Computed values

At the HSE12s level, Zr2AuZn (P4/mmm) shows a DOS within ~0.2 eV of E$_F$ of 0.815 states/eV per atom and a ⟨v$_F$⟩ of 3.920 10⁵ m/s.

According to DFT (LDA), SrYZn4 (Immm) has a DOS within ~0.2 eV of E$_F$ of 0.763 states/eV per atom.

At the AM05 level, Ta3Nb2Au (P4/mmm) shows a DOS within ~0.2 eV of E$_F$ of 0.908 states/eV per atom.

At the M06-SX level, PdBaSi$_2$ (R$\bar{3}$m) shows a DOS within ~0.2 eV of E$_F$ of 0.255 states/eV per atom and a ⟨v$_F$⟩ of 8.064 10⁵ m/s.

At the DFT (LDA) level, Ba$_2$N$_2$Cl (C2/c) shows a DOS within ~0.2 eV of E$_F$ of 0.460 states/eV per atom.

At the DFT (r2SCAN) level, Zr2Cd3 (P4/nmm) (remark: doubtful) shows a DOS within ~0.2 eV of E$_F$ of 0.663 states/eV per atom.

According to r2SCAN+rVV10, GaCuGe (F$\bar{4}$3m) has a DOS within ~0.2 eV of E$_F$ of 0.297 states/eV per atom, a ⟨v$_F$⟩ of 11.32 10⁵ m/s, a direction-averaged ω$_p$ of 8.011 eV and an orientation-averaged ρλ product of 9.236 10⁻¹⁶ Ω m².

According to rVV10, WTiSeTe$_3$ (P3m1) has a DOS within ~0.2 eV of E$_F$ of 0.345 states/eV per atom.

At the DFT-PBEsol level, AlZn$_2$Y$_3$ (P4/mmm) shows a DOS within ~0.2 eV of E$_F$ of 0.849 states/eV per atom, a G$_H$ of 37.13 GPa, a VRH Young's modulus of 94.20 GPa, a C11 of 95.15 GPa, a C12 of 49.96 GPa and a C13 of 57.28 GPa.

At the DFT-PBEsol level, AuRh$_2$Ge (P4/mmm) shows a DOS within ~0.2 eV of E$_F$ of 0.686 states/eV per atom, a ⟨v$_F$⟩ of 3.059 10⁵ m/s, a C11 of 340.8 GPa, a C12 of 107.4 GPa, a C13 of 204.4 GPa and a C33 of 231.7 GPa.

At the DFT-PBEsol level, NbWTa (Amm2) shows a DOS within ~0.2 eV of E$_F$ of 0.938 states/eV per atom, a G$_H$ of 58.60 GPa, a VRH Young's modulus of 162.2 GPa, a direction-averaged ω$_p$ of 7.630 eV, an orientation-averaged ρλ product of 5.812 10⁻¹⁶ Ω m² and a Hill-averaged Poisson ratio of 0.384. Experimentally, NbWTa (bcc, Im-3m) has a Young's modulus of 316.7 GPa (film, nanoindentation).

According to DFT (r2SCAN), InMnVCl6 (P312) has a DOS within ~0.2 eV of E$_F$ of 0.384 states/eV per atom, a spin polarisation of the electronic states near the Fermi level of 97.19 % and a largest local spin magnetic moment μ$_{spin}$ of 4.508 Bohr magnetons.

At the hybrid DFT (HSE06) level, W$_3$Ru$_2$C$_2$N$_3$ (P$\bar{6}$m2) (with the lattice vectors of Nb$_2$W$_3$C$_2$N$_3$) shows a DOS within ~0.2 eV of E$_F$ of 0.487 states/eV per atom.

According to DFT (LDA), NaSrBa$_2$ (Cmmm) has a DOS within ~0.2 eV of E$_F$ of 1.437 states/eV per atom and a ⟨v$_F$⟩ of 2.110 10⁵ m/s.

At the DFT (LDA) level, rock-salt TiC (Fm-3m) (+0.5% uniaxial strain along [110]) shows a DOS within ~0.2 eV of E$_F$ of 0.148 states/eV per atom, an E$_{strain}$ of 0.338 meV atom⁻¹ and an axial stress under uniaxial loading (tensile positive) of 2.256 GPa.

At the DFT-PBEsol level, Bi$_2$IrLiO$_6$ (R3) (-2.4% isotropic strain within the (11$\bar{2}$0) plane) shows a DOS within ~0.2 eV of E$_F$ of 0.480 states/eV per atom, an E$_{strain}$ of 5.385 meV atom⁻¹ and a mean biaxial stress (tension positive) of -2.911 GPa.

According to HISS, Al$_3$AgZr$_2$ (R$\bar{3}$m) has a DOS within ~0.2 eV of E$_F$ of 0.558 states/eV per atom.

According to DFT (r2SCAN), Ni$_2$IrPtSi$_2$ (P3m1) has a DOS within ~0.2 eV of E$_F$ of 0.324 states/eV per atom, a direction-averaged ω$_p$ of 4.427 eV, a ħω_p,ab of 4.538 eV, a Drude ħω_p (c-axis component) of 4.196 eV, an orientation-averaged ρλ product of 15.62 10⁻¹⁶ Ω m² and a product of resistivity and electron mean free path in the ab plane of 15.61 10⁻¹⁶ Ω m².

According to OFR2, GaTi$_2$Sb$_3$ (P$\bar{4}$m2) (with the lattice vectors of Zr$_2$GaSb$_3$) has a DOS within ~0.2 eV of E$_F$ of 0.510 states/eV per atom.

According to r2SCAN+rVV10, MoZrSi$_6$ (P4/mmm) (with the lattice vectors of ZrMoAl$_6$) has a DOS within ~0.2 eV of E$_F$ of 0.570 states/eV per atom, a spin polarisation of the electronic states near the Fermi level of -4.35 % and a largest local spin magnetic moment μ$_{spin}$ of 0.618 Bohr magnetons.

At the DFT (LDA) level, PdPt$_6$Ti (P4/mmm) (+1% isotropic strain within the (001) plane) shows a DOS within ~0.2 eV of E$_F$ of 0.964 states/eV per atom.

At the DFT (r2SCAN) level, ZnPt$_2$Y (I4/mmm) shows a DOS within ~0.2 eV of E$_F$ of 0.316 states/eV per atom, a ⟨v$_F$⟩ of 7.348 10⁵ m/s, a direction-averaged ω$_p$ of 5.423 eV, a ħω_p,ab of 4.062 eV, a Drude ħω_p (c-axis component) of 7.433 eV and an orientation-averaged ρλ product of 13.92 10⁻¹⁶ Ω m².

At the hybrid DFT (HSE06) level, W4NiGaC2 (P-6m2) (remark: doubtful: the average over energy may be far from the value at the Fermi level itself, and can even change the other way) shows a DOS within ~0.2 eV of E$_F$ of 0.425 states/eV per atom.

At the WC level, ZnCdYLa (P4mm) shows a DOS within ~0.2 eV of E$_F$ of 1.063 states/eV per atom and a ⟨v$_F$⟩ of 2.333 10⁵ m/s.